Mg2Sn2As3P (C2, No. 5), conduction electrons | r2SCAN + spin-orbit coupling | 900 K Seebeck coefficient when doped to 1e+18 carriers per cubic centimeter: -414 μV/K | 900 K Seebeck coefficient when doped to 1e+19 carriers per cubic centimeter: -240 μV/K | 900 K Seebeck coefficient when doped to 1e+20 carriers per cubic centimeter: -170 μV/K